Calculated properties

rev-vdW-DF2 on r²SCAN+rVV10 geometries run on single Zr atom on free-standing ML 1H-MoSe2 with a pair of nearest-neighbour vacant Se columns (remark: not checked against measurements; leaving the opening costs more) finished: activation energy for penetration of the sheet from the site where it lands = 0.68 eV
r²SCAN+rVV10 run on monolayer MoS2 with one in 16 top-layer S atoms missing, etch step CH3Cl(g) → CH3 (near the surface, with no covalent bond to it) + Cl (on 3 Mo) (CH3Cl breaking its C-Cl bond), 1.40 nm² surface cell finished: scissile Cl–C bond length in the transition structure = 2.23 Å, transition-state imaginary frequency ν‡ (lower limit) = 267 1/cm
RPBE-D3//r²SCAN+rVV10 run on MoCl5 on clean β-Si3N4(0001), coverage 0.67 per nm², reacted: split into MoCl3 (on N and Si) and 2 × Cl (on Si), 2 Mo-Cl bonds opened (remark: not checked against measurements; the surface is metastable, as it has a lower form; other products may be lower) finished: reactive adsorption energy from the gas (negative if exothermic) = -6.67 eV
DD-PBE0 on HSE06 geometries run on cassiterite (tin(IV) oxide), Rh_Sn defect, charge +1, spin 1, about D2h symmetry, nucleus: Sn with 6 O at 2.05 to 2.10 Å, 3.2 Å from the atom with the most spin, mean of 2 alike (remark: the isotropic part lacks core polarization) finished: isotropic ¹¹⁹Sn hyperfine coupling constant A_iso = 51.7 MHz, A_dip(¹¹⁹Sn) (A∥ = A_iso + 2A_dip) = 0.63 MHz